Computed values

Calculations on CsNaTe (space group P-6m2) with DFT-HSE06 yield a calculated direct band gap of 2.445 eV.
Calculations on SnSi$_2$ (space group #141) (ε$_{biax}$ = -2.25% in the (001) plane) with r2SCANh (remark: doubtful) yield a calculated direct band gap of 0.778 eV.
With DSH, we obtain for BaZnPH (space group P3m1) a calculated direct band gap of 2.568 eV.
With DFT-HSE06, we obtain for BaB$_2$SiTe$_6$ (space group #1) a calculated direct band gap of 2.221 eV.
With AK13, we obtain for AgCuMgSnTe4 (space group I-4) (+2% uniaxial strain along [001], other dimensions held) a calculated direct band gap of 0.555 eV.
Calculations on Y$_4$O$_4$I$_3$Br (space group #8) with HSE06+D3(BJ) yield a calculated direct band gap of 4.418 eV.
With RS-DDH+SOC, we obtain for Mg$_3$HgTe$_4$ (space group #215) (under an applied pressure of 8 GPa) a calculated direct band gap of 2.144 eV.
Calculations on LaLu3O4F4 (space group Imm2) with DD-PBE0+SOC yield a calculated direct band gap of 5.246 eV.
With evGW0@r2SCAN, we obtain for 4H-SnS2 (space group P63mc) (+4.5% biaxial strain in the (0001) plane, other dimensions held) a calculated direct band gap of 2.181 eV. In the lab, unstrained SnS2 (CdI2 type (C6), P-3m1) shows a smallest direct gap of 2.88 eV (direct transition, optical absorption).
With r2SCAN+SOC, we obtain for InAl3SbAs3 (space group P3m1) a calculated direct band gap of 0.733 eV.
With DFT-HSE06, we obtain for Na$_2$ZnSnSeS$_3$ (space group #8) a calculated direct band gap of 2.206 eV.
With DFT-HSE06, we obtain for monoclinic InTaO$_4$ (uniaxial strain ε = +1% along [010]) a calculated direct band gap of 5.534 eV.
Calculations on K2SeS (space group P63mc) (+4.5% biaxial strain in the (0001) plane) with DFT-HSE06 yield a calculated direct band gap of 2.255 eV.
With DFT-HSE06, we obtain for NaIn$_2$ClBr$_2$ (space group #139) a calculated direct band gap of 2.457 eV and a directionally averaged hole effective mass (harmonic mean) of 0.429 m_e.
Calculations on Li$_2$CaI$_4$ (space group #12) with DFT-HSE06 yield a calculated direct band gap of 5.119 eV.
With DSH, we obtain for HfZr$_2$TiO$_8$ (space group #6) (ε$_{biax}$ = +1% in the (001) plane) a calculated direct band gap of 7.420 eV.